First-principles data

- pre-reactive complex for gas-phase ligand exchange between Al(CH₃)₂Cl and Al(C₂H₅)₃ to form Al(C₂H₅)(CH₃)₂ and Al(C₂H₅)₂Cl, spin singlet: ωB97X-D3(BJ) Al-Cl distance (bond that the reaction breaks) 2.13 Å, Al-Cl Mayer bond order (bond that the reaction breaks) 1.12, Al-C distance (bond that the reaction breaks) 2.16 Å, Al-C Mayer bond order (bond that the reaction breaks) 0.55, Al-C distance (bond that the reaction forms) 2.10 Å, Al-C Mayer bond order (bond that the reaction forms) 0.58
- TS for the homogeneous vapor-phase exchange of ligands that converts WCl₆ and AlH(CH₃)₂ into WHCl₅ and Al(CH₃)₂Cl, singlet PES: ωB97X-D3(BJ) Al-Cl distance (forming bond) 2.46 Å, Al-Cl Mayer bond order (forming bond) 0.33
- intermediate of the gas-phase ligand exchange WOCl4 + Al(N(CH3)2)3 → WO(N(CH3)2)Cl3 + Al(N(CH3)2)2Cl, singlet, both breaking and forming bonds present: ωB97X-V Al-Cl distance (bond that the reaction forms) 2.24 Å, Al-Cl Mayer bond order (bond that the reaction forms) 0.76
- gaseous AlCl3(PH3), name: trichloro(phosphine)aluminium: ωB97X-D3(BJ) Al-Cl distance (center to ligand) 2.103 Å, Al-P distance 2.451 Å, Cl-Al-Cl angle 117 degrees, Cl-Al-P angle 100 degrees
- pre-reactive complex for gas-phase ligand exchange between AlCl₃ and Al(C₂H₅)₃ to form Al(C₂H₅)Cl₂ and Al(C₂H₅)₂Cl, spin singlet: ωB97X-D3(BJ) Al-Cl distance (bond that the reaction breaks) 2.15 Å, Al-Cl Mayer bond order (bond that the reaction breaks) 0.98, Al-C distance (bond that the reaction breaks) 1.99 Å, Al-C Mayer bond order (bond that the reaction breaks) 0.91, Al-C distance (bond that the reaction forms) 2.91 Å, Al-C Mayer bond order (bond that the reaction forms) 0.06
- intermediate minimum on the potential energy surface for the gas-phase ligand exchange Al(CH₃)₂Cl + AlH₃ → AlH(CH₃)₂ + AlH₂Cl, singlet, both breaking and forming bonds present: ωB97X-D3(BJ) Al-Cl distance (bond that the reaction breaks) 2.31 Å, Al-Cl Mayer bond order (bond that the reaction breaks) 0.59, Al-H distance (bond that the reaction breaks) 1.70 Å, Al-H Mayer bond order (bond that the reaction breaks) 0.49, Al-H distance (bond that the reaction forms) 1.74 Å, Al-H Mayer bond order (bond that the reaction forms) 0.44
- post-reaction complex for the gas-phase ligand metathesis ZnCl₂ + AlH(CH₃)₂ → ZnHCl + Al(CH₃)₂Cl, spin singlet: ωB97X-D3(BJ) Al-Cl distance (bond that the reaction forms) 2.30 Å, Al-Cl Mayer bond order (bond that the reaction forms) 0.58
- gaseous AlCl(NEt2)⁻, singlet, anion of: chloro(diethylamido)aluminium: ωB97X-D3(BJ) Al-Cl distance 2.309 Å, Al-N distance 1.864 Å, Cl-Al-N angle 98 degrees
- protolytic cleavage of a ligand from AlCl₃ by (CH₃)₃CNH₂ yielding Al((CH₃)₃CNH)Cl₂ and HCl in the gas phase: ωB97X-D3(BJ) Al-Cl distance (reacting bond in the first reactant) 2.07 Å, Al-Cl Mayer bond order (reacting bond in the first reactant) 1.27, Hirshfeld charge on the Al in the first reactant 0.54 e, H-N distance (reacting bond in the second reactant) 1.02 Å, H-N Mayer bond order (reacting bond in the second reactant) 0.99
- product-side complex on the gas-phase silylation pathway from Al(CH₃)₂Cl + Si₂H₆ to Al(SiH₃)(CH₃)₂ + SiH₃Cl, spin singlet: ωB97X-D3(BJ) Al-Cl distance (bond that the reaction breaks) 2.60 Å, Al-Cl Mayer bond order (bond that the reaction breaks) 0.28, Si-Si distance (bond that the reaction breaks) 3.71 Å, Si-Si Mayer bond order (bond that the reaction breaks) 0.03, Al-Si distance (bond that the reaction forms) 2.46 Å, Al-Si Mayer bond order (bond that the reaction forms) 0.87
- the gas-phase protolysis Al(N(CH3)2)3 + HCl → Al(N(CH3)2)2Cl + HN(CH3)2: ωB97X-D3(BJ) Al-Cl distance (new bond in the first product) 2.10 Å, Al-Cl Mayer bond order (new bond in the first product) 1.13, Hirshfeld charge on the Al in the first product 0.57 e, H-N distance (new bond in the second product) 1.01 Å, H-N Mayer bond order (new bond in the second product) 0.98
- the product complex of the gas-phase ligand exchange MoOCl3 + Al(CH3)3 → MoO(CH3)Cl2 + Al(CH3)2Cl, doublet: ωB97X-D3(BJ) Al-Cl distance (bond that the reaction forms) 2.28 Å, Al-Cl Mayer bond order (bond that the reaction forms) 0.61
- gaseous AlCl(NH2)⁻, singlet, anion of: amidochloroaluminium: ωB97X-D3(BJ) Al-Cl distance 2.313 Å, Al-N distance 1.840 Å, Cl-Al-N angle 95 degrees
- an intermediate of the gas-phase protolysis AlCl3 + N2H4 → Al(NH2NH)Cl2 + HCl, singlet, whose only reacting bonds are the old H-N and the new Al-N, off the path: ωB97X-D3(BJ) Al-Cl distance (bond that the reaction breaks) 3.98 Å, Al-Cl Mayer bond order (bond that the reaction breaks) 0.04, H-N distance (bond that the reaction breaks) 1.08 Å, H-N Mayer bond order (bond that the reaction breaks) 0.80, Al-N distance (bond that the reaction forms) 1.91 Å, Al-N Mayer bond order (bond that the reaction forms) 1.34
- post-reaction complex for the gas-phase ligand metathesis WO₂Cl₂ + Al(CH₃)₃ → WO₂(CH₃)Cl + Al(CH₃)₂Cl, spin singlet: ωB97X-D3(BJ) Al-Cl distance (bond that the reaction forms) 2.34 Å, Al-Cl Mayer bond order (bond that the reaction forms) 0.54
- vapor-phase conversion of AlH(CH₃)₂ and AlCl₃ into AlH(CH₃)Cl and Al(CH₃)Cl₂ by exchange of ligands: ωB97X-D3(BJ) Al-Cl distance (new bond in the first product) 2.10 Å, Al-Cl Mayer bond order (new bond in the first product) 1.16, Hirshfeld charge on the Al in the first product 0.55 e, Al-C distance (new bond in the second product) 1.93 Å, Al-C Mayer bond order (new bond in the second product) 1.13, Hirshfeld charge on the Al in the second product 0.56 e